First-principles data

LDA gives Ba3RhNbO7 (space group I4mm, tetragonal) (remark: doubtful: it includes the strain energy of another functional's geometry) an E_f of -2.76 eV per atom.
PBE+D3 predicts that In5P4As (space group R3m, rhombohedral) (biaxially strained by +1.5% in the (0001) plane) has a ΔE vs. the undeformed cell of 4.569 meV per atom and a mean in-plane normal stress in the tension-positive convention of 1.784 GPa.
MACE-MPA-0 (machine-learned potential) gives BaSrZr2O6 (space group Pmm2, orthorhombic) (under uniaxial strain of +1.5% in the [001] direction) a V/N of 15.3 Å³/atom.
PBE predicts that Hg4SeTe3 (space group R-3m, rhombohedral) has a V/N of 27.8 Å³/atom.
optB88-vdW gives InGa3Se2S2 (space group P3m1, trigonal) (under uniaxial strain of +2% in the [11-20] direction) a hole eff. mass (directional harmonic avg.) of 0.242 m_e.
PBEsol predicts that NaCrO2 (space group C2/m) has a hole eff. mass (directional harmonic avg.) of 2.316 m_e and a largest local magnetic moment (spin contribution) of 2.682 μ_B.
GLLB-SC gives LiC (space group Immm, orthorhombic) (biaxially strained by -1% in the (001) plane) a calculated direct gap Eg,dir of 5.840 eV.
PBE predicts that Cd5Se2Te3 (space group R3m, rhombohedral) (at the lattice parameters of Hg5Se2Te3) (remark: doubtful: the gap is so narrow that the bands may be crossed or inverted) has a calculated direct gap Eg,dir of 0.125 eV.